According to r2SCANh, Bi2ZnB2O7 (Pba2) (on the r2SCAN structure) has a calculated Eg (direct) of 3.86 eV.
According to revTPSS, Ba3ThSe7 (Imm2) has a calculated Eg (direct) of 1.06 eV.